r²SCAN run on IrO2Cl (Cmcm) finished: minimum plasma energy over polarizations = 0.78 eV, solar absorptance of a flat surface = 56 %, T_vis (daylight, 20 nm thick film) = 52 %
r2SCAN+rVV10 run on Ti3O5 (C2/m) finished: minimum plasma energy over polarizations = 2.31 eV, solar absorptance of a flat surface = 54 %, plasmonic quality factor −ε_1/ε_2 at 633 nm = 0.85, spectral reflectance at 633 nm = 45 %, reflectance contrast between polarisations at 633 nm = 59 points, T_vis (daylight, 10 nm thick film) = 84 %
PBEsol run on Sr₄NiPt (R-3m), wavelength: 633, thickness: 10 finished: minimum plasma energy over polarizations = 2.48 eV, intermediate-to-maximum principal plasma frequency ratio = 0.98, spectral reflectance at 633 nm = 55 %, plasmonic quality factor −ε_1/ε_2 at 633 nm = 0.46, lightness index L* = 75, a* = 2
PBEsol run on LiIrSb (F-43m), wavelength: 633, thickness: 10 finished: minimum plasma energy over polarizations = 6.58 eV, intermediate-to-maximum principal plasma frequency ratio = 1, width of the transparency window above the lowest plasmon = 0.00 eV, spectral reflectance at 633 nm = 62 %, plasmonic quality factor −ε_1/ε_2 at 633 nm = 0.67, lightness index L* = 81
r²SCAN run on Ta₃N₄ (Amm2) finished: minimum plasma energy over polarizations = 1.24 eV, solar absorptance of a flat surface = 62 %, plasmonic quality factor −ε_1/ε_2 at 633 nm = 0.00, spectral reflectance at 633 nm = 36 %
PBEsol run on CaY3Pd4 (Im-3m), wavelength: 633, thickness: 10 finished: minimum plasma energy over polarizations = 5.88 eV, intermediate-to-maximum principal plasma frequency ratio = 1, spectral reflectance at 633 nm = 63 %, plasmonic quality factor −ε_1/ε_2 at 633 nm = 0.85, lightness index L* = 76, a* = 6
PBEsol run on MgAgZn (Imma), wavelength: 350, thickness: 10 finished: minimum plasma energy over polarizations = 5.91 eV, intermediate-to-maximum principal plasma frequency ratio = 0.94, spectral reflectance at 350 nm = 74 %, plasmonic quality factor −ε_1/ε_2 at 350 nm = 1.64, lightness index L* = 87, a* = 3
r2SCAN+rVV10 run on Lu₂SbO₂ (I4/mmm) finished: minimum plasma energy over polarizations = 0.36 eV, solar absorptance of a flat surface = 45 %, plasmonic quality factor −ε_1/ε_2 at 633 nm = 0.28, spectral reflectance at 633 nm = 65 %, T_vis (daylight, 10 nm thick film) = 96 %, reflectance contrast between polarisations at 633 nm = 66 points
r2SCAN+rVV10 run on orthorhombic CuSe finished: minimum plasma energy over polarizations = 1.42 eV, solar absorptance of a flat surface = 59 %, plasmonic quality factor −ε_1/ε_2 at 633 nm = 0.00, spectral reflectance at 633 nm = 26 %
r²SCAN run on TiPtGa (P6₃/mmc) finished: minimum plasma energy over polarizations = 3.52 eV, ⟨ε_2^inter⟩ (λ = 800–2500 nm) = 35.9
r²SCAN run on LiPdAl2 (Fm-3m) finished: minimum plasma energy over polarizations = 7.27 eV, solar absorptance of a flat surface = 34 %, plasmonic quality factor −ε_1/ε_2 at 633 nm = 0.34, spectral reflectance at 633 nm = 32 %, T_vis (daylight, 10 nm thick film) = 61 %
r2SCAN+rVV10 run on BeAs (P4/nmm) finished: minimum plasma energy over polarizations = 0.62 eV, solar absorptance of a flat surface = 31 %, plasmonic quality factor −ε_1/ε_2 at 633 nm = 1.53, spectral reflectance at 633 nm = 71 %, T_vis (daylight, 10 nm thick film) = 63 %, reflectance contrast between polarisations at 633 nm = 57 points